Simulation summary

crystal; symmetry; system; theory; remark; result
ordered CaCl1.5Br0.5; P-6m2; -; PET-OMAD-S+D3(BJ) (machine-learned potential); without LO-TO splitting; highest zone-center phonon 307 cm⁻¹
SrSbP; P4/nmm; +2.4% biaxial strain in the (001) plane, other dimensions held; r²SCAN; -; "energy relative to the unstrained cell 11.98 meV/atom; mean in-plane stress, positive in tension 2.622 GPa"
CdHg2Te3; P3m1; -; Stillinger-Weber (force field); -; "elastic constant C44 14.53 GPa; Poisson's ratio (Hill average) 0.331; longitudinal speed of sound in a polycrystal 2.951 km/s; transverse speed of sound in a polycrystal 1.483 km/s; elastic Debye temperature 153.2 K"
Ti2VMoN2; Imm2; -1% uniaxial strain along [010]; r²SCAN; -; volume 12 Å³ per atom
Ga2AlP3; P3m1; -; GFN1-xTB (tight binding); without LO-TO splitting; highest zone-center phonon 379 cm⁻¹
RuRhAl2; P4/mmm; -; LDA; -; formation energy -0.9 eV per atom
InNbO2Te2; P21; -; HSE06@PBE; -; computed band gap 1.0 eV
GaAl2As3; I-4m2; -; PBE; without LO-TO splitting; highest zone-center phonon 374 cm⁻¹